Simulation summary

## tetragonal intermetallic Ca2ScPt4Al3 (P-4m2)
r2SCAN results
ρ × λ (worst axis): 52.1 ×10⁻¹⁶ Ω m²

## tetragonal lanthanum magnesium platinum germanide La2MgPt3Ge4 (P-4m2)
r2SCAN results
ρ × λ (worst axis): 36.4 ×10⁻¹⁶ Ω m²